Simulation summary

Calculations on the reaction O-H* + Si2Cl6 → O-Si(SiCl3)Cl2* + HCl on a-SiO2 (4.1 OH/nm²) (simulation cell cross-section 1.45 nm²) with r²SCAN+rVV10 (remark: this method missed its lab check on barriers; one patch of a glass that a learned potential made; the saddle may be that of another motion; the slab has a lower form) yield an activation barrier (from the adsorbed state) of 0.79 eV and a transition-state energy (relative to the separated reactants) of 0.02 eV.
Calculations on the reaction Si(nPr)(OMe)3 → C6H15O3Si* + H* (by C-H scission; Si(nPr)(OMe)3 = trimethoxy(propyl)silane) on bare C54-TiSi2(001) slab (simulation cell cross-section 1.57 nm²) with optB88-vdW//r²SCAN+rVV10 (remark: r2SCAN+rVV10 missed its lab check on barriers; a lower, reacted state exists; includes a rearrangement of the surface; the slab has a lower form) yield an activation barrier (from the adsorbed state) of 1.22 eV.
With RPBE//r²SCAN+rVV10, we obtain for the reaction H* + H* → H2(g) (recombinative desorption) with one atom from each of two neighbouring top atoms that aren't dimerised (SiH-H and SiH-H) on hydrogen-terminated Si(001)-2×1 surface, in-plane strain −1.5% (positive = tensile) (periodic surface cell, 2.29 nm²) (remark: r2SCAN+rVV10 missed its lab check on barriers; a lower path may exist) an activation barrier of 2.52 eV and a reverse barrier (from the adsorbed products) of 2.64 eV.
With r²SCAN+rVV10, we obtain for the reaction Mo(C6H6)2 → Mo(C6H6)* + C6H6 at a full inhibitor layer of aniline (bound by aniline + OH* → C6H6N* + H2O; 4.5 per nm²), less one molecule per cell, on amorphous Al2O3 with 7.2 OH per nm² (1.11 nm² cell) (remark: not checked against measurements; from a constrained structure, not a true saddle; one patch of a glass that a learned potential made; the constraint may raise the top; the slab has a lower form) an activation barrier (from the adsorbed state) of 4.99 eV.
With optB88-vdW//r²SCAN+rVV10, we obtain for the reaction Ge-H* + PH3 → Ge-PH2* + H2 on Ge(100) (2×1) reconstructed surface with every dimer atom capped by one H (simulation cell cross-section 1.28 nm²) (remark: r2SCAN+rVV10 missed its lab check on barriers) an activation barrier (from the adsorbed state) of 1.98 eV and a transition-state energy (relative to the separated reactants) of 1.71 eV.
Calculations on the reaction O-ZrCl3* + H2O → O-ZrCl2(OH)* + HCl (co-reactant's ligand exchange; following O-H* + ZrCl4 → O-ZrCl3* + HCl; the grafted Zr is bonded to one O and one OH of the surface) on a-InGaZnO4 with 6.9 OH/nm² (periodic surface cell, 1.16 nm²) with RPBE//r²SCAN+rVV10 (remark: r2SCAN+rVV10 missed its lab check on barriers; a higher saddle may lie on the way; one patch of a glass that a learned potential made; other bonds change too; the reference surface relaxed to a lower form) yield an activation barrier (from the adsorbed state) of 0.95 eV, a transition-state energy (relative to the separated reactants) of 0.34 eV, a reverse barrier (from the adsorbed products) of 0.14 eV and an overall barrier (largest rise from any state to a later one, desorption included) of 0.95 eV.
Calculations on the reaction O-H* + AlMe2(OiPr) → O-AlMe(OiPr)* + CH4 (first ligand exchange) on a-HfO2 with 6.7 OH/nm² (periodic surface cell, 1.19 nm²) with rev-vdW-DF2//r²SCAN+rVV10 (remark: r2SCAN+rVV10 missed its lab check on barriers; one patch of a glass that a learned potential made) yield an activation barrier (from the adsorbed state) of 0.75 eV, a transition-state energy (relative to the separated reactants) of -1.44 eV and a reverse barrier (from the adsorbed products) of 1.66 eV.
With HSE06-D3(BJ)//r²SCAN+rVV10, we obtain for the reaction H* + H* → H2(g) (recombinative desorption) at neighbouring atoms of two dimers in one row (Ge-H and Ge-H) on otherwise clean Ge(001)-2×1 in which one Sb atom replaces the first atom's dimer partner (periodic surface cell, 2.56 nm²) (remark: r2SCAN+rVV10 missed its lab check on barriers) an activation barrier of 1.70 eV and a reverse barrier (from the adsorbed products) of 0.50 eV.
With optB88-vdW//r²SCAN+rVV10, we obtain for the reaction MoCl5 → MoCl4* + Cl* at a full inhibitor layer of pinacolborane (bound by HBpin → BC6H12O2* + ½ H2; 2.6 per nm²) on bare Mo(110) (1.54 nm² cell) (remark: not checked against measurements; an unconfirmed saddle; the adsorbed precursor is ionized, so this holds only at about one per cell) an activation barrier (from the adsorbed state) of 1.71 eV.
With r²SCAN+rVV10, we obtain for the reaction AsH3(g) → AsH2* + H* (dissociative adsorption; AsH2 goes to the Si atom and H to the C atom) at the two atoms of one dimer (bare Si and bare C) on clean Si(001)-2×1 (2.36 nm² cell) (remark: this method missed its lab check on barriers) an activation barrier (from the adsorbed state) of 0.62 eV, a transition-state energy (relative to the separated reactants) of -0.11 eV and a reverse barrier of 2.48 eV.
Calculations on the reaction C2H5S* → C2H5* + S* at a full inhibitor layer of diethyl sulfide (bound by Et2S → C2H5S* + C2H5*; 2.7 per nm²) on bare W(110) (1.48 nm² cell) with RPBE//r²SCAN+rVV10 (remark: r2SCAN+rVV10 missed its lab check on layers' densities and losses) yield an activation barrier of 0.44 eV.
Calculations on the reaction SiMe2(NMe2)2 → SiMe2(NMe2)* + NMe2* (with further changes of bonds; SiMe2(NMe2)2 = bis(dimethylamino)dimethylsilane) on native copper oxide modeled as Cu2O(100) with 5.6 bridging OH nm⁻² (simulation cell cross-section 1.43 nm²) with r²SCAN+rVV10 (remark: this method missed its lab check on barriers; the saddle covers only part of the step) yield an activation barrier (from the adsorbed state) of 1.47 eV and a transition-state energy (relative to the separated reactants) of 0.40 eV.
With RPBE//r²SCAN+rVV10, we obtain for the reaction Bi (second layer) + Si (top layer) → Bi (top layer) + Si (second layer) (direct exchange between the top two layers; the two bonded atoms swap places directly, with no adatom or vacancy to help) on biaxially strained (−3.0%) clean Si(001)-(2×1) (periodic surface cell, 2.22 nm²) (remark: not checked against measurements) an activation barrier (from an intermediate) of 0.49 eV and a reverse barrier of 1.72 eV.
Calculations on the etch step (*N)3Si(NH2) + HF(g) + H2O(g) → (*N)3SiF + H2O(g) + NH3(g) (HF replacing NH2, with H2O as the proton's relay) on amorphous Si3N4 with 4.3 NH2 and 4.3 NH per nm² (at the Si that starts bonded to N at 1.73, N at 1.73, N at 1.79 and N at 1.79 Å, whose 1.73 Å bond breaks, 1.16 nm² cell) with r²SCAN+rVV10 (remark: this method missed its lab check on barriers; a higher saddle may lie on the way; its edge-sharing tetrahedra may be unusually reactive; one patch of a glass that a learned potential made; one site of one small amorphous model; the saddle covers only a later part of the step; the surface is metastable, as it has a lower form) yield an activation barrier (from the adsorbed state) of 1.15 eV and a transition-state energy (relative to the separated reactants) of -0.60 eV.
With rev-vdW-DF2//r²SCAN+rVV10, we obtain for the reaction MoCl5 → MoCl5* (between the inhibitors) at a full inhibitor layer of acetylacetone (enol) (bound by Hacac → C5H7O2* + ½ H2; 2.7 per nm²) on clean Co(0001) surface (simulation cell cross-section 1.47 nm²) (remark: not checked against measurements; the adsorbed precursor is ionized, so this holds only at about one per cell; the inhibitors move aside, over an unknown barrier; the top may be a constrained point on the way into the layer) an activation barrier (from the adsorbed state) of 1.55 eV.
With ωB97M-V//r²SCAN+rVV10, we obtain for the reaction Hacac → C5H7O2* + H* (Hacac = acetylacetone (enol)) on AlN(0001) with 0.75 ML NH2 + 0.25 ML NH3 on the surface Al atoms (simulation cell cross-section 1.00 nm²) (remark: r2SCAN+rVV10 missed its lab check on barriers; from a constrained structure, not a true saddle; the polar slab has an unscreened field) an activation barrier (from the adsorbed state) of 0.55 eV and a transition-state energy (relative to the separated reactants) of -0.14 eV.